Calculated properties

| compound | space group | case | functional | result | experimental value |
|---|---|---|---|---|---|
| LaAg4Zn2 | I4/mmm | neutral La vacancy, under lanthanum-rich conditions | r2SCAN | defect formation enthalpy ΔHf 2.45 eV | - |
| Sc6ReO12 | R-3 | - | HSE06 | theoretical minimum direct band gap 1.77 eV; theoretical energy gap including spin-orbit interaction 1.68 eV | - |
| Sc30Ti6N36F | P1 | treated as non-magnetic | r2SCAN | E_f -2.11 eV atom⁻¹ | - |
| Tl2PbCr2O8 | R-3m | - | HSE06 | theoretical bandgap 2.94 eV | - |
| Cu23Ag17 | P1 | - | revTPSS | average volume per atom 13.7 Å³/atom | - |
| Hf2CuSi4 | Cmcm | (061) surface | PBEsol | work function 4.59 eV | - |
| InGeTe3 | P-31m | - | r2SCAN+rVV10 | E_f -0.26 eV atom⁻¹ | - |
| Gd2MgIr2 | Immm | - | r2SCAN | mean E_vac for a set of vacancies 1.89 eV | - |
| TiFePt2 | I4/mmm | (111) face | r2SCAN | surface energy 2.36 J/m^2 | - |
| Zr3Ga | Pm-3m | - | r2SCAN | ρ_calc 6.96 g/cc; atomisation energy per atom 5.33 eV atom⁻¹; electronic density of states at the Fermi level N(EF) 0.64 per eV per atom | - |
| Hf3Se4 | P6_3/m | - | r2SCAN+rVV10 | bulk modulus K 71 GPa | - |
| PrCoSbH | P4/nmm | - | r2SCAN | average volume per atom 17.5 Å³/atom | - |
| BiTa3O9 | P2_1/m | - | HSE06 | theoretical minimum direct band gap 4.27 eV; theoretical energy gap including spin-orbit interaction 4.07 eV; ρ_calc 8.82 g/cc; energy relative to competing phases 12 meV per atom | - |
| HfZn2Al | P4/mmm | (221) surface | PBEsol | surface energy 2.03 J/m^2 | - |
| BaMn3O6 | C2 | - | r2SCAN | E_f -2.28 eV atom⁻¹ | - |
| Cu2SnTeSe2 | Imm2 | - | r2SCAN | E_f -0.27 eV atom⁻¹ | - |
| Mg3CdSe4 | Pmn2_1 | (010) face | r2SCAN+rVV10 | surface energy 0.53 J/m^2 | - |
| Hf3TaAl2C2 | P3m1 | - | r2SCAN+rVV10 | theoretical bandgap 0.00 eV | - |
| SnSbTe3 | P2_1/m | (001) face | r2SCAN+rVV10 | work function 4.98 eV | - |
| Bi4Si3O12 | I-43d | - | DD-r2SCANH with spin-orbit coupling | minimum direct energy gap less the fundamental gap with the dielectric-dependent hybrid DD-r²SCANH 0.07 eV | - |
| Ti2Zn2In | Cmmm | - | r2SCAN | theoretical bandgap 0.00 eV | - |
| Zr3AlC4 | Pm-3m | - | r2SCAN | bulk modulus K 213 GPa | - |
| BaIn | R-3m | - | r2SCAN+rVV10 | E_f -0.46 eV atom⁻¹ | - |
| Sr3Ta4O12F2 | R-3m | (11-23) face | r2SCAN | surface energy 1.18 J/m^2 | - |
| Mg8MnIn7F40 | C2 | (20-1) surface | r2SCAN | surface energy 0.74 J/m^2 | - |
| LiMg | Imma | - | r2SCAN+rVV10 | bulk modulus K 27 GPa | - |
| Ag2MgGeS4 | I-4 | - | r2SCAN | minimum anti-site pair energy 0.36 eV | - |
| Bi16Ti15SiO56 | P-1 | - | r2SCAN | ρ_calc 7.42 g/cc; energy relative to competing phases 51 meV per atom; atomisation energy per atom 5.45 eV atom⁻¹ | - |
| Cd5TeS4 | Cm | - | DD-RSH-CAM | theoretical fundamental gap at the DD-RSH-CAM level 1.69 eV | CdS0.8Te0.2 (alloy): optical gap 2.0 eV (film, direct allowed transition, Tauc plot) |
| TaCoB | Pmmn | compare: elements | PBEsol | V_PBEsol 10.64 Å³/atom; E_form at the PBEsol level -0.684 eV atom⁻¹; highest PBEsol on-site magnetic moment 0.00 Bohr magnetons | - |
| y-Y2Si2O7 | - | - | r2SCAN | ρ_calc 4.06 g/cc; energy relative to competing phases 6 meV per atom; atomisation energy per atom 6.91 eV atom⁻¹ | Y2Si2O7 (phase not stated): density 4.06 g/cm³ |
| ZrTiAg | I4mm | (105) face | r2SCAN | surface energy 1.75 J/m^2 | - |